- Zn3MgS2Se2 in R3m, no. 160, ε_[0001] = -1%, uniaxial: LDA E_strain 0.667 meV atom⁻¹, axial stress under uniaxial loading (tensile positive) -0.998 GPa
- ZrRb2Cl2Br4 in C2/m, no. 12, ε_[010] = -1%, uniaxial: r2SCAN E_strain 0.282 meV atom⁻¹, axial stress under uniaxial loading (tensile positive) -0.282 GPa
- SiSn in Fmmm, +1.6% biaxial strain in the (010) plane: SevenNet-l3i5 (machine-learned potential) E_strain 4.826 meV atom⁻¹, mean in-plane stress σ_∥ (positive = tensile) 1.623 GPa
- GaIn3N2As2 in Cm, no. 8, biaxially strained by -1% in the (010) plane: PBEsol E_strain 2.122 meV atom⁻¹, mean in-plane stress σ_∥ (positive = tensile) -1.685 GPa
- In2Al5As4Bi3 in R3m, no. 160, ε_[1-100] = +1.6%, uniaxial: r²SCAN+SOC E_strain 1.669 meV atom⁻¹, axial stress under uniaxial loading (tensile positive) 1.182 GPa
- zirconium selenide ZrSe2 in R-3m, no. 166, biaxially strained by -0.75% in the (0001) plane: BEEF-vdW E_strain 1.184 meV atom⁻¹, mean in-plane stress σ_∥ (positive = tensile) -0.867 GPa
- Sc2CS in R3m, -1% biaxial strain in the (0001) plane: SevenNet-0 (machine-learned potential) E_strain 2.398 meV atom⁻¹, mean in-plane stress σ_∥ (positive = tensile) -2.575 GPa
- Be2MgSeS2 in Cc, no. 9, uniaxial [001] strain of +2.4%, laterally clamped: PBEsol E_strain 3.883 meV atom⁻¹, axial stress under uniaxial loading (tensile positive) 2.902 GPa
- ordered Ga0.5Al0.5P in P3m1, no. 156, uniaxial [11-20] strain of +3%, laterally clamped: MACE-MPA-0 (machine-learned potential) E_strain 8.288 meV atom⁻¹, axial stress under uniaxial loading (tensile positive) 4.139 GPa
- Sn3TeSe5 in R3, no. 146, biaxially strained by +1.5% in the (0001) plane: LDA E_strain 3.323 meV atom⁻¹, mean in-plane stress σ_∥ (positive = tensile) 1.252 GPa
- α-rhombohedral B, biaxially strained by -1.2% in the (0001) plane: OFR2 E_strain 3.974 meV atom⁻¹, mean in-plane stress σ_∥ (positive = tensile) -7.021 GPa
- Al3NAs2 in I-4m2, no. 119, ε_[110] = -0.75%, uniaxial: PBEsol E_strain 0.361 meV atom⁻¹, axial stress under uniaxial loading (tensile positive) -0.848 GPa